Simulation summary

formula, system, functional, Si-N internuclear distance across the new bond in the optimized product structure [Å], Cl-Ga internuclear distance across the new bond in the optimized product structure [Å]
clean GaN(0001̄)-(2×2) with Ga adatoms, "reaction SiH2Cl2(g) → SiH2Cl* + Cl* (dissociative adsorption; SiH2Cl goes to the N rest atom and Cl to the Ga adatom) at an adatom and the nearest rest atom (bare Ga and bare N), slab model with a 1.05 nm² lateral cell", r2SCAN+rVV10, 1.75, 2.13